Task: estimate the HSE06 result for Sr replacing Pb in rhombohedral TiZrPb₂O₆ in R3m, rhombohedral (lattice site of multiplicity 3 and Wyckoff letter a, bonded to 9 O, bond lengths averaging 2.77 Å) (remark: this charge state isn't settled).
Answer: Sr–O nearest-neighbour bond length for charge +4 2.56 Å, strontium displacement from the lattice site in the +4 charge state 0.23 Å, Sr–O nearest-neighbour bond length for charge 0 2.63 Å and strontium displacement from the lattice site in the 0 charge state 0.17 Å